First-principles data

Task: estimate the DFT (LDA) result for a two-dimensional crystal of LiSbBr4.
Answer: IP 6.77 eV

Q: What does DFT-PBEsol give for a two-dimensional crystal of WMoSe4?
A: The IP is 5.26 eV.

Task: estimate the WC result for a sheet of In2GaSe3 (+1% uniaxial strain along a shortest lattice vector, other dimensions held).
Answer: IP 5.63 eV

Q: What does DFT-PBE give for a two-dimensional crystal of GaSbSTe2 (remark: doubtful)?
A: The IP is 5.81 eV.

Q: What does DFT (LDA) give for a two-dimensional crystal of SbGaSe2Te (+1% biaxial strain in its plane) (remark: doubtful)?
A: The IP is 4.67 eV.

Task: estimate the DFT-r2SCAN result for a sheet of TiSn2SSe5 (remark: doubtful).
Answer: IP 5.83 eV

Q: What does DFT-PBE give for a two-dimensional crystal of MoSeTe (remark: doubtful)?
A: The IP is 5.50 eV.

Task: estimate the DFT-PBE result for a two-dimensional crystal of ZrSSe (+0.5% biaxial strain in its plane) (remark: doubtful).
Answer: IP 5.99 eV

Task: estimate the PBEsol+D3(BJ) result for a sheet of Sn2SbPCl2 (on the lattice of Sn2AsPCl2) (remark: doubtful).
Answer: IP 4.79 eV

Q: What does DFT-PBE give for a two-dimensional crystal of Zr2PtSe6 (on the lattice of HfZr2Se6)?
A: The IP is 5.76 eV.

Task: estimate the MS2 result for a two-dimensional crystal of molybdenum ditelluride.
Answer: IP 5.00 eV

Task: estimate the DFT-PBE result for a two-dimensional crystal of yttrium chloride.
Answer: IP 8.39 eV

Task: estimate the DFT-PBE result for a sheet of SnGeBi4Te8 (+1% uniaxial strain along a shortest lattice vector).
Answer: IP 4.10 eV

Q: What does DFT-PBEsol give for a two-dimensional crystal of lead selenide (on the lattice of SnSe)?
A: The IP is 4.15 eV.

Task: estimate the DFT-PBEsol result for a sheet of BiInSb2Te6 (+2.4% biaxial strain in its plane) (remark: doubtful).
Answer: IP 5.16 eV

Q: What does PBE+D3(BJ) give for a two-dimensional crystal of zinc chloride (-2% biaxial strain in its plane)?
A: The IP is 7.80 eV.

Q: What does DFT-r2SCAN give for a sheet of PbI2?
A: The IP is 6.70 eV.

Task: estimate the DFT-PBE result for a two-dimensional crystal of GST124 (remark: doubtful).
Answer: IP 5.15 eV

Task: estimate the DFT-PBE result for a two-dimensional crystal of molybdenum trisulfide (remark: doubtful: the cells may differ in a second way, such as a distortion that only some of them made, so their differences needn't come from the stated change).
Answer: IP 6.56 eV

Q: What does DFT (LDA) give for a two-dimensional crystal of lead selenite (+1.5% biaxial strain in its plane)?
A: The IP is 6.26 eV.

Q: What does SCAN give for a sheet of HfSn2S5Se (+0.75% biaxial strain in its plane) (remark: doubtful)?
A: The IP is 6.73 eV.

Q: What does WC give for a two-dimensional crystal of WSSe (+1.2% biaxial strain in its plane) (remark: doubtful)?
A: The IP is 5.83 eV.

Q: What does rSCAN give for a two-dimensional crystal of tungsten ditelluride?
A: The IP is 4.90 eV.

Task: estimate the DFT-PBEsol result for a two-dimensional crystal of arsenic triselenide (+1.6% uniaxial strain along a shortest lattice vector).
Answer: IP 5.27 eV

Q: What does revPBE+D3(BJ) give for a two-dimensional crystal of SbInSe2Te (+0.5% biaxial strain in its plane) (remark: doubtful)?
A: The IP is 4.91 eV.

Task: estimate the PW91 result for a sheet of CdSn3O4 (on the lattice of PbSn3O4) (remark: doubtful).
Answer: IP 4.46 eV

Q: What does revTPSS give for a sheet of GeBi2Te4?
A: The IP is 5.22 eV.

Task: estimate the HSEsol result for a two-dimensional crystal of MoSSe (remark: doubtful).
Answer: IP 5.76 eV

Q: What does DFT-r2SCAN give for a sheet of GaI3?
A: The IP is 6.43 eV.

Q: What does DFT (LDA) give for a two-dimensional crystal of antimony telluride (+1.6% uniaxial strain along a shortest lattice vector, other dimensions held)?
A: The IP is 5.14 eV.

Task: estimate the HSE03 result for a two-dimensional crystal of BiVTe3 (on the lattice of BiSbTe3) (remark: doubtful).
Answer: IP 5.32 eV

Q: What does HSE03 give for a sheet of Mo2SeS3 (+0.8% biaxial strain in its plane) (remark: doubtful)?
A: The IP is 5.88 eV.